DFT results

Au8CrO4(AsO4)7 [C2] by r2SCAN meta-GGA (remark: the magnetic order is undecided) -> net moment 0.0 μB per atom
Ag3SbS4 [#31] by HSEsol -> net moment 0.0 μB per atom